{"formula": "SrFe(PO4)F2", "sg": "P21/c", "xc": "r²SCAN+U", "EFG tensor eigenvalue V_zz for Sr [×10²¹ V/m²]": 4.42, "(V_xx − V_yy)/V_zz at the Sr site": 0.59, "Sr NQCC (absolute value) [MHz]": 32.6, "highest nuclear quadrupole resonance frequency of strontium [MHz]": 5.28, "EFG tensor eigenvalue V_zz for P [×10²¹ V/m²]": -2.59, "(V_xx − V_yy)/V_zz at the P site": 0.54}
{"formula": "zircon-type AsEuO₄", "xc": "r2SCAN", "EFG tensor eigenvalue V_zz for As [×10²¹ V/m²]": -3.61, "(V_xx − V_yy)/V_zz at the As site": 0.13, "As NQCC (absolute value) [MHz]": 27.2, "highest nuclear quadrupole resonance frequency of arsenic [MHz]": 13.6, "EFG tensor eigenvalue V_zz for O [×10²¹ V/m²]": 12.8, "(V_xx − V_yy)/V_zz at the O site": 0.08}
{"formula": "Cu3(TeO3)2Br2", "sg": "C2/m", "xc": "r²SCAN+U+rVV10", "EFG tensor eigenvalue V_zz for Te [×10²¹ V/m²]": -46.0, "(V_xx − V_yy)/V_zz at the Te site": 0.29, "EFG tensor eigenvalue V_zz for Br [×10²¹ V/m²]": 17.6, "(V_xx − V_yy)/V_zz at the Br site": 0.96, "Br NQCC (absolute value) [MHz]": 131, "highest nuclear quadrupole resonance frequency of bromine [MHz]": 75.1}
{"formula": "trigonal GaNiPtSc", "sg": "P3̄m1, trigonal", "xc": "r2SCAN", "EFG tensor eigenvalue V_zz for Sc [×10²¹ V/m²]": -1.48, "(V_xx − V_yy)/V_zz at the Sc site": 0.00, "Sc NQCC (absolute value) [MHz]": 7.87, "highest nuclear quadrupole resonance frequency of scandium [MHz]": 1.69, "EFG tensor eigenvalue V_zz for Ni [×10²¹ V/m²]": -3.80, "(V_xx − V_yy)/V_zz at the Ni site": 0.00}
{"formula": "tetragonal Br₂Cl₄PoRb₂", "sg": "I4/m, tetragonal", "xc": "r²SCAN+rVV10", "EFG tensor eigenvalue V_zz for Rb [×10²¹ V/m²]": -1.25, "(V_xx − V_yy)/V_zz at the Rb site": 0.00, "Rb NQCC (absolute value) [MHz]": 4.04, "highest nuclear quadrupole resonance frequency of rubidium [MHz]": 2.02, "EFG tensor eigenvalue V_zz for Po [×10²¹ V/m²]": -16.5, "(V_xx − V_yy)/V_zz at the Po site": 0.00}
{"formula": "monoclinic InPaRu", "sg": "C2/m, monoclinic", "xc": "r2SCAN", "EFG tensor eigenvalue V_zz for Ru [×10²¹ V/m²]": 26.8, "(V_xx − V_yy)/V_zz at the Ru site": 0.04, "Ru NQCC (absolute value) [MHz]": 298, "highest nuclear quadrupole resonance frequency of ruthenium [MHz]": 89.3, "EFG tensor eigenvalue V_zz for In [×10²¹ V/m²]": 9.09, "(V_xx − V_yy)/V_zz at the In site": 0.93}
{"formula": "Tl2Ca3I8", "sg": "C2/m", "xc": "r²SCAN+rVV10", "EFG tensor eigenvalue V_zz for Tl [×10²¹ V/m²]": -6.66, "(V_xx − V_yy)/V_zz at the Tl site": 0.35}
{"formula": "tetragonal MgPdScZr", "sg": "P4mm, tetragonal", "xc": "r2SCAN", "EFG tensor eigenvalue V_zz for Sc [×10²¹ V/m²]": 1.02, "(V_xx − V_yy)/V_zz at the Sc site": 0.00, "Sc NQCC (absolute value) [MHz]": 5.43, "highest nuclear quadrupole resonance frequency of scandium [MHz]": 1.16, "EFG tensor eigenvalue V_zz for Mg [×10²¹ V/m²]": -0.11, "(V_xx − V_yy)/V_zz at the Mg site": 0.00}